Computed values

r²SCAN predicts that BaMgCu (space group P4/nmm) (at the lattice parameters of BaMgAu) has a compression modulus of 13 GPa.
PET-OMAD-S (machine-learned potential) predicts that Lu2AsTe (space group P-6m2) has a compression modulus of 60 GPa.